- Ta₃W₂Co intermetallic in Cmmm: BEEF-vdW density of states within about 0.4 eV of the Fermi level 0.743 states/eV per atom, spin polarisation near the Fermi level 11.20 %, largest spin moment on one atom 1.006 μB
- C₅FeSe₅ in C2/c: r2SCAN+rVV10 density 3.139 g/cm³, mean distance to the nearest neighbour 1.692 Å, lattice constant a 13.56 Å, lattice constant b 7.682 Å, lattice constant c 11.36 Å, β of the conventional cell 114.0 °
- GeSb₂Te₄ in R3m, +0.75% [1-100]/[0001] shear strain: rev-vdW-DF2 energy relative to the unstrained cell 0.073 meV/atom, shear stress 0.094 GPa
- ordered W₀.₂₅Mo₀.₇₅ in P2/m: PET-OMat-S (machine-learned potential) bulk modulus 259 GPa